Calculated properties

formula & symmetry & functional & result \\
\hline
Zn3NiS5 & P-6m2 & r2SCAN+rVV10 & D_calc 4.21 g/cm3; signed distance to the hull of all other phases (positive above) 320 meV/atom; energy of cohesion 3.30 eV atom⁻¹; DOS at the Fermi level 0.42 per eV per atom \\
SnNi₂O₅ & No. 15 & r2SCAN+U+rVV10 & D_calc 6.51 g/cm3; signed distance to the hull of all other phases (positive above) 94 meV/atom \\
Ni₃Fe₃C & No. 57 & DFT-PBEsol & D_calc 8.44 g/cm3; signed distance to the hull of all other phases (positive above) 134 meV/atom; DOS at the Fermi level 0.65 per eV per atom \\
La3Ni2IrO9 & C2/c & r2SCAN+U & D_calc 7.82 g/cm3; signed distance to the hull of all other phases (positive above) 5 meV/atom \\